Simulation summary

Ti2WCu6 in #191, under 4.5 GPa pressure / DFT-PBEsol / DOS near EF (about ±0.2 eV): 0.350 states/eV per atom
InAlPAs in #156, uniaxial [1-100] strain of +3% / DFT-PBEsol / volume per atom: 24 Å3/atom